First-principles data

We ran HSE on the (110) surface plane of cubic strontium calcium silicide (SrCaSi) in F4̄3m, no. 216 (10.4 Å thick) and found that its theoretical E_g is 0.74 eV.

We ran optB88-vdW on the neutral Mg_{Sr} defect in rhombohedral intermetallic SrMg₂Ag₂Sn₂ in R3̄m, no. 166 (28-atom simulation cell) and found that its electronic DOS in a window of about ±0.4 eV centered on the Fermi energy is 0.263 states/eV per atom.